| crystal | space group | theory | result |
|---|---|---|---|
| La<sub>4</sub>RhIrSe<sub>2</sub> | P2/m | r2SCAN+rVV10 | imaginary part of the interband dielectric function at 3 eV 12; imaginary part of the interband dielectric function at 5 eV 9.2 |
| MgRh6B5 | C2/m | DFT (r2SCAN) | imaginary part of the interband dielectric function at 3 eV 13; imaginary part of the interband dielectric function at 5 eV 11 |
| CaAu<sub>6</sub>Ge<sub>2</sub> | P4/mmm | DFT (r2SCAN) | imaginary part of the interband dielectric function at 3 eV 11; imaginary part of the interband dielectric function at 5 eV 5.2 |
| Zr2AuZn2 | P4/mbm | DFT (r2SCAN) | imaginary part of the interband dielectric function at 0.5 eV 42; imaginary part of the interband dielectric function at 0.75 eV 33; imaginary part of the interband dielectric function at 1 eV 28; imaginary part of the interband dielectric function at 1.25 eV 25; imaginary part of the interband dielectric function at 1.5 eV 24; imaginary part of the interband dielectric function at 2 eV 23 |